ordered Zn<sub>0.5</sub>Cd<sub>0.5</sub>O (No. 115); PBEsol+D3(BJ) (remark: doubtful: it includes the strain energy of another functional's geometry); excess enthalpy over a mechanical mixture of F-43m ZnO and F-43m CdO 17.77 meV atom⁻¹
ordered Zn<sub>0.25</sub>Cd<sub>0.75</sub>O (No. 215); SCAN (remark: doubtful: it includes the strain energy of another functional's geometry); excess enthalpy over a mechanical mixture of F-43m ZnO and F-43m CdO 11.86 meV atom⁻¹